Simulation summary

Compound; Symmetry; System; Method; Remark; Result
bixbyite indium sesquioxide; Ia-3; Mo_In-V_In pair, charge 0, on the In site with 6 O at 2.18 Å and the In site with 6 O at 2.13 to 2.23 Å, atom: In with 6 O at 2.09 to 2.62 Å, 3.4 Å from the defect; HSE06 ΔSCF on r²SCAN geometries; such values missed their lab check, which had only other elements; "In 3d XPS chemical shift vs. the equivalent site in the defect-free crystal 0.05 eV; In 3d core-level binding energy shift relative to the average over In sites in the perfect crystal 0.06 eV"
amorphous In-Ga mixed oxide with a molar In-to-Ga ratio of 2:1; -; "In atom (neighbours O at 2.06, 2.13, 2.14, 2.20 and 2.24 Å; nearest metal Ga at 3.05 Å; 2.21 Å from the defect) at an O vacancy (charge +2; the missing O was bonded to 1 In and 2 Ga; nearest metals Ga at 2.1 Å, In at 2.2 Å, Ga at 2.6 Å, Ga at 2.8 Å and In at 3.6 Å)"; LAK ΔSCF on r²SCAN geometries; "not checked against measurements; a learned potential made the glass; includes a lasting rearrangement of the glass; without the cell's charged background, about 0.2 eV higher per unit of positive charge"; E_B(In 3d) − ⟨E_B(In 3d, defect-free film)⟩ 0.56 eV
amorphous mixed oxide of indium, gallium and zinc in the atomic proportions 1:4:1; -; "In atom (with a share of the trapped electrons; neighbours O at 2.16, 2.21 and 2.30 Å; nearest metal Ga at 2.99 Å; 3.71 Å from the defect) at interstitial H (charge -1; as a hydroxyl; nearest metals Ga at 2.4 Å, Ga at 2.7 Å, In at 2.8 Å, In at 3.0 Å and Ga at 3.1 Å)"; HSE06 ΔSCF on r²SCAN geometries; "not checked against measurements; a learned potential made the glass; metals trap two of the electrons, and in HSE06 such forms are almost never as stable as charge +1; without the cell's charged background, about 0.2 eV higher per unit of positive charge"; E_B(In 3d) − ⟨E_B(In 3d, defect-free film)⟩ -0.90 eV
CuAu-I ordered InGaAs2; P-4m2; Ir on Ga's site, In and Ga in alternate (001) planes (the real alloy is mostly random), charge +2, atom: In with 4 As at 2.61 to 2.70 Å, 4.2 Å from the defect; r²SCAN ΔSCF; "such values missed their lab check, which had only other elements; one k-point can split like atoms by about 0.3 eV"; "In 3d binding energy shift with respect to the pristine bulk 0.32 eV; initial-state contribution to the In 3d core-level shift relative to the perfect crystal 0.39 eV; final-state contribution to the In 3d core-level shift relative to the perfect crystal -0.07 eV"
amorphous In-Ga mixed oxide with a molar In-to-Ga ratio of 1:1; -; "In atom (with a share of the trapped electrons; neighbours O at 2.09, 2.13, 2.16 and 2.33 Å; nearest metal In at 3.02 Å; 4.16 Å from the defect) at interstitial H (charge -1; as a hydroxyl; nearest metals Ga at 2.3 Å, In at 2.6 Å, In at 2.7 Å, Ga at 2.7 Å and Ga at 2.7 Å)"; r²SCAN ΔSCF; "not checked against measurements; a learned potential made the glass; metals trap two of the electrons, and in HSE06 such forms are almost never as stable as charge +1; includes a lasting rearrangement of the glass; without the cell's charged background, about 0.2 eV higher per unit of positive charge"; E_B(In 3d) − ⟨E_B(In 3d, defect-free film)⟩ -0.48 eV
amorphous InGaZnO4; -; "In atom (with a share of the trapped electrons; neighbours O at 2.04, 2.20, 2.23 and 2.37 Å; nearest metal Zn at 2.94 Å; 2.05 Å from the defect) at an O vacancy holding one H (charge -1; as H on metal; the missing O was bonded to 3 In and 1 Zn; nearest metals In at 1.7 Å, Zn at 1.7 Å, In at 2.1 Å, In at 2.5 Å and Ga at 3.6 Å)"; r²SCAN ΔSCF; "not checked against measurements; a learned potential made the glass; it may ionize in a larger cell; metals trap two of the electrons, and in HSE06 such forms are almost never as stable as charge +1; without the cell's charged background, about 0.2 eV higher per unit of positive charge"; E_B(In 3d) − ⟨E_B(In 3d, defect-free film)⟩ -0.85 eV
indium monophosphide (InP); -; N_P-V_P pair, charge +1, atom: In with 1 N at 2.18 Å and 2 P at 2.53 to 2.54 Å, 2.2 Å from the defect; HSE06 ΔSCF on r²SCAN geometries; "such values missed their lab check, which had only other elements; one k-point can split like atoms by about 0.3 eV"; In 3d binding energy shift with respect to the pristine bulk 0.98 eV
amorphous mixed oxide of indium, gallium and zinc in the atomic proportions 4:1:1; -; "In atom (with a share of the trapped electrons; neighbours O at 2.19, 2.32, 2.33 and 2.62 Å; nearest metal In at 2.94 Å; 1.34 Å from the defect) at an O vacancy (charge 0; the missing O was bonded to 2 In and 1 Ga; nearest metals In at 1.3 Å, In at 1.9 Å, Ga at 2.6 Å, Zn at 3.1 Å and In at 3.9 Å)"; HSE06 ΔSCF on r²SCAN geometries; "not checked against measurements; a learned potential made the glass"; E_B(In 3d) − ⟨E_B(In 3d, defect-free film)⟩ 0.04 eV
amorphous mixed oxide of indium, gallium and zinc in the atomic proportions 2:1:3; -; "In atom (with a share of the trapped electrons; neighbours O at 2.09, 2.11, 2.17, 2.29 and 2.49 Å; nearest metal In at 2.72 Å; 2.26 Å from the defect) at an O vacancy holding one H (charge -1; as H on metal; the missing O was bonded to 2 In and 2 Zn; nearest metals In at 1.4 Å, In at 2.3 Å, Zn at 2.4 Å, Zn at 3.1 Å and Zn at 3.1 Å)"; HSE06 ΔSCF on r²SCAN geometries; "not checked against measurements; a learned potential made the glass; it may ionize in a larger cell; metals trap two of the electrons, and in HSE06 such forms are almost never as stable as charge +1; without the cell's charged background, about 0.2 eV higher per unit of positive charge"; E_B(In 3d) − ⟨E_B(In 3d, defect-free film)⟩ -0.80 eV
amorphous In-Zn mixed oxide with a molar In-to-Zn ratio of 1:1; -; metal with a share of the trapped electrons at an O vacancy (charge 0); HSE06 ΔSCF on r²SCAN geometries; "not checked against measurements; a learned potential made the glass; some sites may ionize in a larger cell; some sites aren't minima in HSE06; some sites include a lasting rearrangement of the glass"; ΔE_B(In 3d) relative to the In average in the defect-free film (mean of the 6 sites coordinated to 5 O) -0.35 eV
amorphous In-Ga mixed oxide with a molar In-to-Ga ratio of 1:5; -; "In atom (with a share of the trapped electrons; neighbours O at 2.13, 2.20, 2.29 and 2.32 Å; nearest metal Ga at 2.86 Å; 1.69 Å from the defect) at an O vacancy (charge 0; the missing O was bonded to 1 In and 2 Ga; nearest metals Ga at 1.4 Å, In at 1.7 Å, Ga at 2.6 Å, Ga at 3.5 Å and Ga at 3.5 Å)"; LAK ΔSCF on r²SCAN geometries; "not checked against measurements; a learned potential made the glass; includes a lasting rearrangement of the glass"; E_B(In 3d) − ⟨E_B(In 3d, defect-free film)⟩ -0.66 eV
amorphous mixed oxide of indium, gallium and zinc in the atomic proportions 10:1:1; -; "In atom (neighbours O at 2.04, 2.08, 2.18, 2.24, 2.27 and 2.53 Å; nearest metal In at 3.12 Å), defect-free quenched configuration #5"; LAK ΔSCF on r²SCAN geometries; "not checked against measurements; a learned potential made the glass"; E_B(In 3d) − ⟨E_B(In 3d, defect-free film)⟩ -0.27 eV